Calculated properties

Task: estimate the r²SCAN result for SnGeSi6 (space group P-42m).
Answer: elastic stiffness constant C33 143.2 GPa, elastic stiffness constant C44 70.60 GPa, Poisson's ratio (Voigt–Reuss–Hill average) 0.216, empirically estimated Vickers hardness 8.919 GPa, polycrystalline longitudinal sound velocity 6.931 km s⁻¹ and S-wave velocity of the polycrystalline material 4.174 km s⁻¹

Task: estimate the PBEsol result for Sr4Rh4PbSi3 (space group I4mm).
Answer: elastic stiffness constant C33 18.08 GPa, elastic stiffness constant C44 27.08 GPa, Poisson's ratio (Voigt–Reuss–Hill average) 0.192, polycrystalline longitudinal sound velocity 3.381 km s⁻¹, S-wave velocity of the polycrystalline material 2.089 km s⁻¹ and Debye temperature Θ_D from the average sound velocity 238.3 K

Q: What does PBEsol give for LaRh2B2O (space group I4/mmm)?
A: The elastic stiffness constant C33 is 318.3 GPa, the elastic stiffness constant C44 is 91.98 GPa, the Poisson's ratio (Voigt–Reuss–Hill average) is 0.297, the polycrystalline longitudinal sound velocity is 6.281 km s⁻¹, the S-wave velocity of the polycrystalline material is 3.373 km s⁻¹ and the Debye temperature Θ_D from the average sound velocity is 484.4 K.

Q: What does PBEsol give for BaPtGaSn2 (space group I4mm)?
A: The elastic stiffness constant C33 is 113.8 GPa, the elastic stiffness constant C44 is 36.26 GPa, the orientationally averaged unscreened plasma frequency is 3.826 eV, the Drude ħω_p (ab-plane component) is 3.622 eV, the Drude plasma frequency for light polarized along c is 4.204 eV and the product of resistivity and electron mean free path, averaged over directions is 23.62 10⁻¹⁶ Ω m².

Task: estimate the PBEsol result for BaCaAu2Ag2 (space group P-3m1).
Answer: elastic stiffness constant C33 65.75 GPa, elastic stiffness constant C44 18.70 GPa, Poisson's ratio (Voigt–Reuss–Hill average) 0.342, polycrystalline longitudinal sound velocity 3.031 km s⁻¹, S-wave velocity of the polycrystalline material 1.484 km s⁻¹ and Debye temperature Θ_D from the average sound velocity 170.3 K

Task: estimate the PBEsol result for Ba2Al4Si3As (space group P-4m2).
Answer: elastic stiffness constant C33 121.8 GPa, elastic stiffness constant C44 39.84 GPa, Poisson's ratio (Voigt–Reuss–Hill average) 0.281, polycrystalline longitudinal sound velocity 5.067 km s⁻¹, S-wave velocity of the polycrystalline material 2.796 km s⁻¹ and Debye temperature Θ_D from the average sound velocity 332.5 K

Q: What does PBEsol give for Y3AuAl3Si2 (space group P-62m)?
A: The elastic stiffness constant C33 is 181.6 GPa, the elastic stiffness constant C44 is 82.77 GPa, the Poisson's ratio (Voigt–Reuss–Hill average) is 0.263, the polycrystalline longitudinal sound velocity is 5.403 km s⁻¹, the S-wave velocity of the polycrystalline material is 3.062 km s⁻¹ and the Debye temperature Θ_D from the average sound velocity is 377.9 K.

Task: estimate the PBEsol result for Mg2Cu3As (space group R-3m).
Answer: elastic stiffness constant C33 166.8 GPa, elastic stiffness constant C44 44.66 GPa, Poisson's ratio (Voigt–Reuss–Hill average) 0.280, polycrystalline longitudinal sound velocity 5.255 km s⁻¹, S-wave velocity of the polycrystalline material 2.906 km s⁻¹ and Debye temperature Θ_D from the average sound velocity 393.9 K

Task: estimate the PBEsol result for Zn2InPN4 (space group I-4).
Answer: elastic stiffness constant C33 255.3 GPa, elastic stiffness constant C44 115.6 GPa, Poisson's ratio (Voigt–Reuss–Hill average) 0.295, polycrystalline longitudinal sound velocity 6.920 km s⁻¹, S-wave velocity of the polycrystalline material 3.731 km s⁻¹ and Debye temperature Θ_D from the average sound velocity 550.2 K

Task: estimate the PBEsol result for YLaAl2Si2 (space group P-3m1).
Answer: elastic stiffness constant C33 102.4 GPa, elastic stiffness constant C44 73.51 GPa, orientationally averaged unscreened plasma frequency 2.549 eV, Drude plasma frequency for light polarized along c 2.312 eV, product of resistivity and electron mean free path, averaged over directions 36.74 10⁻¹⁶ Ω m² and basal-plane resistivity scaling figure of merit (ρ_0λ) 33.66 10⁻¹⁶ Ω m²

Task: estimate the PBEsol result for CsCd4As3 (space group P4/mmm).
Answer: elastic stiffness constant C33 37.54 GPa, elastic stiffness constant C44 12.88 GPa, Poisson's ratio (Voigt–Reuss–Hill average) 0.266, polycrystalline longitudinal sound velocity 2.904 km s⁻¹, S-wave velocity of the polycrystalline material 1.640 km s⁻¹ and Debye temperature Θ_D from the average sound velocity 181.3 K

Q: What does r²SCAN give for GaB2NSb2 (space group P3m1)?
A: The elastic stiffness constant C33 is 253.2 GPa, the elastic stiffness constant C44 is 59.54 GPa, the Poisson's ratio (Voigt–Reuss–Hill average) is 0.220, the polycrystalline longitudinal sound velocity is 5.812 km s⁻¹, the S-wave velocity of the polycrystalline material is 3.482 km s⁻¹ and the Debye temperature Θ_D from the average sound velocity is 452.3 K.

Task: estimate the r²SCAN result for CdAlAsSe (space group R3m).
Answer: elastic stiffness constant C33 125.9 GPa, elastic stiffness constant C44 24.16 GPa, Poisson's ratio (Voigt–Reuss–Hill average) 0.305, polycrystalline longitudinal sound velocity 4.592 km s⁻¹, S-wave velocity of the polycrystalline material 2.434 km s⁻¹ and Debye temperature Θ_D from the average sound velocity 275.6 K

Q: What does PBEsol give for TaWN (space group P4/nmm)?
A: The elastic stiffness constant C33 is 579.5 GPa, the elastic stiffness constant C44 is 157.2 GPa, the orientationally averaged unscreened plasma frequency is 5.557 eV, the Drude ħω_p (ab-plane component) is 6.577 eV, the Drude plasma frequency for light polarized along c is 2.474 eV and the product of resistivity and electron mean free path, averaged over directions is 13.06 10⁻¹⁶ Ω m².

Task: estimate the PBEsol result for LaW2Si2C (space group P4/mmm).
Answer: elastic stiffness constant C33 318.2 GPa, elastic stiffness constant C44 100.8 GPa, orientationally averaged unscreened plasma frequency 4.030 eV, Drude ħω_p (ab-plane component) 4.218 eV, Drude plasma frequency for light polarized along c 3.626 eV and product of resistivity and electron mean free path, averaged over directions 15.43 10⁻¹⁶ Ω m²

Q: What does PBEsol give for Nb4ZnC2S (space group P-6m2)?
A: The elastic stiffness constant C33 is 255.4 GPa, the elastic stiffness constant C44 is 121.4 GPa, the Poisson's ratio (Voigt–Reuss–Hill average) is 0.256, the polycrystalline longitudinal sound velocity is 6.672 km s⁻¹, the S-wave velocity of the polycrystalline material is 3.819 km s⁻¹ and the Debye temperature Θ_D from the average sound velocity is 526.9 K.